First-principles data

| compound | space group | case | method | result |
|---|---|---|---|---|
| CdZnO2 | P3m1 | +3% biaxial strain in the (0001) plane | SevenNet-0+D3(BJ) (machine-learned potential) | strain energy E_s 10.38 meV per atom; average in-plane normal stress (+ tensile, − compressive) 3.755 GPa |
| monoclinic TaSnSe4 | #10 | - | r2SCAN+D3(BJ) | volumetric mass density 6.806 g/cm³; avg. NN distance r_NN 2.615 Å; lattice parameter a 6.087 Å; unit-cell parameter b 3.657 Å; lattice parameter c 6.747 Å; lattice angle β of the conventional cell 91.13 degrees |
| trigonal YIn2N3 | #164 | - | revPBE | theoretical smallest valence-to-conduction band gap at the same k-point 0.667 eV |
| monoclinic Ge2SeTe | #11 | - | r2SCAN+rVV10 | V/N 26.1 Å^3/atom |